As6NSr12 in R-3 by r2SCAN+rVV10 → V_zz(As) -4.30 ×10²¹ V/m², EFG asymmetry (As) 0.60, As NQCC (absolute value) 32.4 MHz, highest As NQR frequency 17.1 MHz, V_zz(N) -0.10 ×10²¹ V/m², EFG asymmetry (N) 0.00
YGeSe in P4/nmm by r2SCAN → Ge–Ge nearest-neighbor distance 2.73 angstrom, Y–Se nearest-neighbor distance 2.86 angstrom
Mg2ZrN2 in P-3m1 by r2SCAN+rVV10 → bulk modulus K 121 GPa
CoLa3Zn in C2/m by r2SCAN → DOS(E_F) 0.68 per eV per atom